Computed values

vdW-DF-cx predicts that KCd2Ge2As3 (R-3m) has a volume of 26 Å³ per atom. DFT (PBEsol) gives Cu6Si (P4/mmm) a density of states within about 0.2 eV of the Fermi level of 0.294 states/eV per atom, a shear modulus (Hill average) of 28.82 GPa, a Young's modulus (Hill average) of 81.20 GPa, an elastic constant C11 of 238.8 GPa, an elastic constant C12 of 55.04 GPa and an elastic constant C13 of 144.6 GPa.